Simulation summary

r2SCAN-D4//ωB97X-D3(BJ) run on gas-phase dissociative ionization e⁻ + RhCp(vtms) → Rh(vtms) + Cp⁺ + 2 e⁻, vtms: vinyltrimethylsilane (remark: not checked against measurements) finished: thermochemical threshold energy at 0 K = 11.83 eV
PBE0-D3(BJ)//ωB97X-D3(BJ) run on gas-phase dissociative electron attachment e⁻ + YCl2(OtBu) → YCl2 + OtBu⁻ (remark: not checked against measurements) finished: thermochemical threshold energy at 0 K = 3.32 eV
PBE0-D3(BJ)//ωB97X-D3(BJ) run on gas-phase dissociative ionization e⁻ + W(CO)4(NCMe) → W(CO)3(NCMe) + CO⁺ + 2 e⁻, NCMe: acetonitrile (remark: not checked against measurements) finished: thermochemical threshold energy at 0 K = 15.96 eV
B2GP-PLYP-D3(BJ)//ωB97X-D3(BJ) run on the gas-phase dissociative ionization e⁻ + S(OiPr)2 → S(OiPr)⁺ + OiPr + 2 e⁻ (remark: not checked against measurements) finished: thermochemical threshold energy at 0 K = 11.05 eV
B2GP-PLYP-D3(BJ)//ωB97X-D3(BJ) run on the gas-phase dissociative ionization e⁻ + Ru(CO)4(py) → Ru(CO)4⁺ + pyridine + 2 e⁻, py: pyridine (remark: not checked against measurements) finished: thermochemical threshold energy at 0 K = 8.96 eV
CCSD(T)//ωB97X-D3(BJ) run on gas-phase ion-pair formation e⁻ + CuCp(NH3) → CuCp⁻ + NH3⁺ + e⁻ (remark: not checked against measurements; a structure keeps a stray imaginary mode) finished: thermochemical threshold energy at 0 K = 10.96 eV
CCSD(T)//ωB97X-D3(BJ) run on gas-phase dissociative electron attachment e⁻ + SbMe2(OiPr) → SbMe2⁻ + OiPr (remark: not checked against measurements) finished: thermochemical threshold energy at 0 K = 2.25 eV
r2SCAN-D4//ωB97X-D3(BJ) run on gas-phase dissociative electron attachment e⁻ + FeCpEt(CO)2 → FeCp(CO)2 + C2H5⁻ (remark: not checked against measurements) finished: thermochemical threshold energy at 0 K = 2.05 eV
B2GP-PLYP-D3(BJ)//ωB97X-D3(BJ) run on gas-phase dissociative ionization e⁻ + Hf(vinyl)(NMe2)3 → Hf(NMe2)3 + C2H3⁺ + 2 e⁻ (remark: not checked against measurements) finished: thermochemical threshold energy at 0 K = 12.52 eV
B2GP-PLYP-D3(BJ)//ωB97X-D3(BJ) run on gas-phase dissociative ionization e⁻ + TePh2 → TePh + Ph⁺ + 2 e⁻ (remark: not checked against measurements) finished: thermochemical threshold energy at 0 K = 10.95 eV
CCSD(T)//ωB97X-D3(BJ) run on the gas-phase ion-pair formation e⁻ + SiF3(OSiMe3) → SiF2(OSiMe3)⁺ (rearranged) + F⁻ + e⁻ (remark: not checked against measurements) finished: thermochemical threshold energy at 0 K = 9.74 eV
PBE0-D3(BJ)//ωB97X-D3(BJ) run on the gas-phase dissociative ionization e⁻ + V(NtBu)Cl3 → V(NtBu)Cl2 + Cl⁺ + 2 e⁻ (remark: not checked against measurements; the double hybrid and the other functionals disagree) finished: thermochemical threshold energy at 0 K = 16.41 eV
CCSD(T)//ωB97X-D3(BJ) run on gas-phase dissociative ionization e⁻ + ZrH(NHMe)3 → Zr(NHMe)3⁺ + H + 2 e⁻ (remark: not checked against measurements) finished: thermochemical threshold energy at 0 K = 8.59 eV
ωB97M-V//ωB97X-D3(BJ) run on gas-phase dissociative electron attachment e⁻ + Hf(NMe2)3(O2CH) → Hf(NMe2)3 + O2CH⁻ (remark: not checked against measurements) finished: thermochemical threshold energy at 0 K = 2.55 eV
ωB97M-V//ωB97X-D3(BJ) run on gas-phase dissociative electron attachment e⁻ + NbF5(SMe2) → NbF5⁻ + Me2S (remark: not checked against measurements) finished: thermochemical threshold energy at 0 K = -1.06 eV
B2GP-PLYP-D3(BJ)//ωB97X-D3(BJ) run on the gas-phase dissociative electron attachment e⁻ + CoF(iPr-amd) → Co(iPr-amd) + F⁻, iPr-amd: N,N'-diisopropylacetamidinato (remark: not checked against measurements; spin-contaminated; an electronic state is unsure) finished: thermochemical threshold energy at 0 K = 2.66 eV